According to LDA, Ga$_2$Hf$_2$IrPd$_2$Rh (space group #115) (remark: doubtful: it includes the strain energy of another functional's geometry) has a formation energy per atom of -0.78 eV per atom.
According to PBEsol, AlReV$_2$ (space group #131) has a formation energy per atom of -0.30 eV per atom.
According to PBEsol, MgPt$_4$Sn$_2$Sr (space group #166) has a formation energy per atom of -0.67 eV per atom.
According to PBEsol, BiK$_4$Na$_2$Sb (space group #187) has a formation energy per atom of -0.42 eV per atom.
According to HSE06+D3(BJ), S$_2$Ta (space group #136) has a formation energy per atom of -1.08 eV per atom. Experimentally, S2Ta (hexagonal) has a formation enthalpy of -354 kJ/mol, or -1.223 eV/atom (298 K).
According to r²SCAN, C$_2$Hf$_3$NbSi$_2$ (space group #187) has a formation energy per atom of -0.82 eV per atom.
According to HSE06, NiAuPd3Ga (space group P-6m2) (remark: doubtful: it includes the strain energy of another functional's geometry) has a formation energy per atom of -0.26 eV per atom.
At the AM05 level, AlKTe$_2$ (space group #66) (remark: doubtful: it includes the strain energy of another functional's geometry) shows a formation energy per atom of -0.75 eV per atom.
At the TM level, Cu$_2$MoRh$_2$W (space group #44) (remark: doubtful: it includes the strain energy of another functional's geometry) shows a formation energy per atom of 0.20 eV per atom.
According to optB88-vdW, ordered CaI$_{1.5}$Br$_{0.5}$ (space group #164) has a formation energy per atom of -1.92 eV per atom.
According to PBEsol, Ag$_{12}$In$_3$Sn (space group #123) has a formation energy per atom of -0.06 eV per atom.
At the HSE06 level, MnPPd (space group #189) (remark: not the ground state) shows a formation energy per atom of -0.65 eV per atom.
According to optB88-vdW, Al$_5$AuMoNb (space group #25) (remark: doubtful: it includes the strain energy of another functional's geometry) has a formation energy per atom of -0.36 eV per atom.
At the PET-OMat-S (machine-learned potential) level, Au$_4$Cu$_3$Ru (space group #47) shows a formation energy per atom of 0.11 eV per atom.
At the HSE06 level, Au7Cu (space group I4/mmm) shows a formation energy per atom of -0.02 eV per atom.
According to PBEsol, Pb$_2$SnTe$_4$Zn (space group #123) has a formation energy per atom of -0.23 eV per atom.
According to AM05, BaLaNSe (space group Pca21) (remark: doubtful: it includes the strain energy of another functional's geometry) has a formation energy per atom of -1.72 eV per atom.
At the rVV10 level, C$_5$H$_3$BrOS (space group #14) shows a formation energy per atom of -0.18 eV per atom.
At the PBEsol level, AuNi$_3$Zn (space group #15) shows a formation energy per atom of -0.06 eV per atom.
According to r2SCAN+D3(BJ), Ga4Al4TeSe7 (space group P3m1) has a formation energy per atom of -0.70 eV per atom.
According to PBEsol, Cu6SbVTe8 (space group P-4m2) has a formation energy per atom of -0.07 eV per atom.
At the PET-OMat-S (machine-learned potential) level, Ti2SbBi (space group R-3m) shows a formation energy per atom of -0.14 eV per atom.
According to rev-vdW-DF2, Bi$_2$SSb$_2$Te$_5$ (space group #10) has a formation energy per atom of -0.20 eV per atom.
According to HSE06, HfMoN$_4$Zr$_2$ (space group #5) (remark: doubtful: it includes the strain energy of another functional's geometry) has a formation energy per atom of -1.41 eV per atom.